Simulation summary

DFT-r2SCAN gives At₆Cs₂Po (Fm3̄m) a cell volume per atom of 51.4 Å3/atom. DFT (LDA) gives Ag₂BeSe₂SiTe₂ (C2) a cell volume per atom of 23.6 Å3/atom. Stillinger-Weber (force field) gives Cd₂Hg₄S₅Se (P1) a cell volume per atom of 25.5 Å3/atom. DFT-PBEsol predicts that monoclinic HO₂Yb has a cell volume per atom of 10.1 Å3/atom.